Computed values

crystal & symmetry & method & DOS within ~0.2 eV of E_F [states/eV per atom] \\
\hline
In2S2Se & P-3m1 & RPBE & 0.329 \\